We ran PBEsol ΔSCF on r2SCAN+rVV10 geometries on a surface W atom (bonded to 10 W, and to Cl of the adsorbate; 0.1 Å above the adsorbate-free surface's top heavy atom; one of 2 alike) beside intact adsorbed Si(nPr)Cl3 on bare W(110) (coverage 0.88 per nm²) (remark: its lab check passed, but had no case like this; at best metastable, as a reacted form is lower) and found that its W 4f7/2 core-level binding energy relative to EF (calibrated against one experimental peak) is 31.25 eV and its W 4f7/2 BE shift from the substrate signal is -0.14 eV.